Simulation summary

YbCu [Pnma] by r2SCAN -> plasma frequency ωp 3.45 eV, root-mean-square Fermi velocity 3.54 ×10⁵ m/s, interconnect figure of merit ρλ 15.4 ×10⁻¹⁶ Ω m², lowest free-carrier plasma energy 2.90 eV, largest principal plasma frequency 3.82 eV, ρλ product along the best axis 12.3 ×10⁻¹⁶ Ω m²